First-principles data

1. the second transition state in the aqueous cleavage of the Si-O bond of Si(OSiH3)(CH3)2-OSiH3 (a cluster model of a low-k organosilicate) by OH⁻, 3 further explicit waters, etchant at 1 mol/L, associative path; at this point: Si-O breaks: ωB97M-V/SMD//B3LYP-D4 Si-O Wiberg bond order (bond to the leaving group) 0.23, intrinsic atomic orbital charge on the central Si 1.65 e, intrinsic atomic orbital charge on the leaving O -1.05 e
2. first transition state in the aqueous cleavage of the Si-O bond of Si((CH2)3NH2)(OH)2-OSiH3 (a cluster model of a low-k film or a silane's monolayer) by water, 3 further explicit waters, in pure water, associative path; at this point: Si-O forms: ωB97M-V/SMD//B3LYP-D4 Si-O Wiberg bond order (bond to the leaving group) 0.63, intrinsic atomic orbital charge on the central Si 1.77 e, intrinsic atomic orbital charge on the leaving O -1.03 e, Si-O Wiberg bond order (forming bond) 0.24
3. the first transition state in the aqueous cleavage of the Si-O bond of SiF3-OSi(OH)3 (a cluster model of SiO2) by two HF, 3 further explicit waters, etchant at 1 mol/L, its parts already together, associative path; at this point: Si-F forms and H transfer: ωB97M-V/SMD//B3LYP-D4 Si-O Wiberg bond order (bond to the leaving group) 0.76, intrinsic atomic orbital charge on the central Si 2.10 e, intrinsic atomic orbital charge on the leaving O -1.02 e, Si-F Wiberg bond order (forming bond) 0.17
4. first transition state in the aqueous cleavage of the Si-O bond of Si(C2H5)(OH)2-OSiH3 (a cluster model of a low-k film or a silane's monolayer) by F⁻, 3 further explicit waters, etchant at 1 mol/L, associative path; at this point: Si-F forms: ωB97M-V/SMD//B3LYP-D4 Si-O Wiberg bond order (bond to the leaving group) 0.64, intrinsic atomic orbital charge on the central Si 1.80 e, intrinsic atomic orbital charge on the leaving O -1.03 e, Si-F Wiberg bond order (forming bond) 0.20
5. third transition state in the aqueous cleavage of the Si-O bond of SiF3-OGe(OH)3 (a cluster model of SiGe's oxide) by OH⁻, 3 further explicit waters, etchant at 1 mol/L, associative path; at this point: 3 H transfers: ωB97M-V/SMD//B3LYP-D4 Si-O Wiberg bond order (bond to the leaving group) 0.47, intrinsic atomic orbital charge on the central Si 1.92 e, intrinsic atomic orbital charge on the leaving O -0.94 e
6. first transition state in the aqueous cleavage of the Si-O bond of Si(CH3)(OH)2-OSiH3 (a cluster model of a low-k organosilicate) by H2PO4⁻, 3 further explicit waters, etchant at 1 mol/L, associative path; at this point: Si-O forms: ωB97M-V/SMD//B3LYP-D4 Si-O Wiberg bond order (bond to the leaving group) 0.63, intrinsic atomic orbital charge on the central Si 1.79 e, intrinsic atomic orbital charge on the leaving O -1.03 e, Si-O Wiberg bond order (forming bond) 0.24
7. first intermediate (INT1) of the Si(OSiH3)2(OH)-OH + HF2⁻ reaction in water (Si–O bond cleavage, cluster model of SiO2), 3 further explicit waters, etchant at 1 mol/L, associative path; at this point: adduct: ωB97M-V/SMD//B3LYP-D4 Si-O Wiberg bond order (bond to the leaving group) 0.66, intrinsic atomic orbital charge on the central Si 1.90 e, intrinsic atomic orbital charge on the leaving O -0.88 e, Si-F Wiberg bond order (new bond) 0.48
8. aqueous Si(OH)2-O in the ring Si(OH)2O(SiH2O)2, before any attack on the bond shown by the dash: ωB97M-V/SMD//B3LYP-D4 Si-O Wiberg bond order (bond to the leaving group) 0.71, intrinsic atomic orbital charge on the central Si 1.96 e, intrinsic atomic orbital charge on the leaving O -1.02 e, HOMO energy -10.869 eV, LUMO energy (may be a diffuse state) 0.649 eV